Task: estimate the DD-PBE0 on HSE06 geometries result for substitutional gold on the tin site in cassiterite (tin dioxide) (charge 0, spin 1/2, about C2h symmetry, nucleus: Sn with 6 O at 2.05 to 2.07 Å, 5.73 Å from the atom with the most spin, mean of 4 alike) (remark: the isotropic part lacks core polarization).
Answer: isotropic ¹¹⁹Sn hyperfine coupling constant A_iso 6.79 MHz and axial component b of the tin-119 hyperfine tensor (A∥ = A_iso + 2b) 0.21 MHz